CH3CH2OH* dissociation to CH3CHOH* + H* on CH2CHCH2/Ru(0001) with 2.9 CH2CHCH2 species/nm² (1.02 nm² cell) was studied in harmonic transition-state theory on RPBE//rev-vdW-DF2 (remark: the reactant is unbound in this method, so this means little), where its lg(k_fwd/s⁻¹) at 200 °C equals 1.0, its lg(k_fwd/s⁻¹) at 300 °C equals 2.9 and its lg(k_fwd/s⁻¹) at 400 °C equals 4.3. The complex formed by a gallium-site vacancy and a substitutional sulfur impurity at the nitrogen site in gallium nitride (charge 0, spin 1, about C1 symmetry, nucleus: Ga with 4 N at 1.93 to 1.97 Å, 1.93 Å from the atom with the most spin) was studied in HSE06 (remark: the isotropic part lacks core polarization), where its Fermi contact term for ⁶⁹Ga equals -47.7 MHz and its ⁶⁹Ga anisotropic hyperfine parameter b (A∥ = a + 2b) equals 0.43 MHz. The complex formed by a zinc-site vacancy and a substitutional fluorine impurity at the oxygen site in zinc oxide (net spin 2 μB at charge +1 and 1 μB at charge 0) was studied in r2SCAN (remark: one charge would lose its carrier to a band; depends on the cell's size; such barriers missed their lab check, and real ones can be far lower), where its electron capture barrier from Marcus theory (initial charge state +1) equals 1.37 eV, its E_b,p (classical, CC diagram, q = 0 before capture) equals 0.15 eV and its activation barrier for capture of a hole at charge 0, Marcus model equals 0.15 eV. Within ωB97M-V//r2SCAN+rVV10, the reaction OH* + H* → O* + H2(g) (elimination from an adsorbed fragment; the group's H leaves with the other site's H) at two neighbouring top atoms (In-OH and In-H) on H-terminated InN(0001) apart from the reaction site (H on three top atoms in four, 1.30 nm² cell) (remark: not checked against measurements; the surface rearranged as it relaxed) is found to have an activation energy of 1.62 eV and a reverse barrier from the adsorbed products of 0.45 eV. a bilayer of GaSe-type GaInS2 (S-In-Ga-S from the bottom) on HfSe2 in AbC BaaB stacking (sites lettered from the bottom, anions in capitals, strained to a common lattice) was studied in r2SCAN+rVV10 (remark: not checked against measurements), where its energy of the valence band top at the Gamma point measured from the vacuum level above equals -5.518 eV, its layer 1 contribution to the VBM (layers counted from the bottom) equals 100 %, its layer 2 contribution to the VBM (layers counted from the bottom) equals 0.00 %, its CBM at M vs. vacuum (top surface) equals -4.673 eV, its layer 1 contribution to the CBM (layers counted from the bottom) equals 99 % and its layer 2 contribution to the CBM (layers counted from the bottom) equals 1 %. Within PBEsol, the band of the bend of OH bonded to In and Si (one mode per cell) at the reacting site before the step In-O-H* + HfCl4 → In-O-HfCl3* + HCl (earlier: InMe3 binds at O-H and loses Me as CH4, then H2O replaces the grafted group's Me with OH, releasing CH4 (twice)) on (101) surface of α-cristobalite SiO2 with 4.9 Q³ silanols/nm² (1.6 nm² cell) (remark: not checked against measurements) is found to have an I_IR per cell (E ⊥ surface) of 90 km/mol. Within PBEsol, a free-standing 0.73 nm diameter [100] nanowire of Ni (Fm-3m) (14 atoms per repeat, 300 K, current along the wire, by projection on atomic spheres) (remark: a lower magnetic state may have been missed) is found to have a fraction of the ballistic conductance carried by undercoordinated atoms of 89.0 %. outward diffusion of F at the Cu(110) surface (1.8 F atoms/nm², from its most stable site 2.15 to 4.3 Å deep to that on the surface) was studied in BEEF-vdW on rescaled rev-vdW-DF2 geometries (remark: not checked against measurements; a whole plane shifted sideways, so it may depend on the slab's size; metastable, as a structure with a displaced host atom lies lower; the saddle leads to a state with a displaced host atom; not the effective barrier, as the route passes a lower minimum that would trap the atom), where its E_TS − E_IS without zero-point energy equals 0.03 eV. Within HISS, an O vacancy near the interface of amorphous Al2O3 on ZnO(11-20) (1.7 Å into the amorphous Al2O3 from interface 1, at a site bonded to 3 Al) (remark: one site in one model; one charge is only metastable; the same calculation in HSE06 missed its lab check) is found to have a (+1/0) charge transition level above the VBM of ZnO of 3.59 eV. Si–Ge bond oxidation by peracetic acid in water (Si(GeH3)(SiH3)(OH)–GeH3 cluster model of SiGe) (3 further explicit waters, etchant at 1 mol/L, multistep oxidation) was studied in ωB97M-V/SMD//B3LYP-D4 (remark: this method missed its lab check), where its reactant-complex free energy at 25 °C, referenced to the free reactants equals 19.0 kJ/mol, its free energy of TS1 with respect to the isolated reactants at 25 °C (Si–O formation with 2 H transfers) equals 78.4 kJ/mol, its ΔG of the adduct intermediate with respect to the separate reactants at 25 °C equals 74.1 kJ/mol and its free energy of the second transition state (formation of the Ge-O bond with cleavage of the Si-Ge and O-O bonds) with respect to the isolated reactants at 25 °C equals 87.5 kJ/mol. HfO2 + 6.25 at.% Y (cation basis), orthorhombic Pbca, antipolar, with 1.56% of O sites empty to balance the dopant charge (clamped to the polar phase's (001) plane at 0% biaxial strain, in its own lowest orientation, one quasi-random Hf30Y2O63 cell) was studied in r2SCAN+rVV10 (remark: not checked against measurements), where its minimum pseudocubic lattice parameter equals 5.034 Å, its intermediate pseudocubic lattice constant equals 5.062 Å and its longest cell edge in the pseudocubic setting equals 5.245 Å. Within HSE06, an N vacancy near the interface of SiO2 on the polar faces of GaN (3.2 Å into the GaN from interface 2, the N face, (000-1), of GaN against SiO2, at a site bonded to 4 Ga) (remark: one site in one model; a metastable level; this method missed its lab check; includes rebonding) is found to have a vertical CTL from q = +1 to q = 0 with respect to the GaN VBM of 3.80 eV, a relaxation energy after the vertical transition from charge +1 to 0 of 0.76 eV, a vertical CTL from q = 0 to q = +1 with respect to the GaN VBM of 1.99 eV, a relaxation energy after the vertical transition from charge 0 to +1 of 1.05 eV and an offset ΔQ of the potential energy minima in the configuration coordinate diagram, +1/0 of 6.3 amu^½ Å.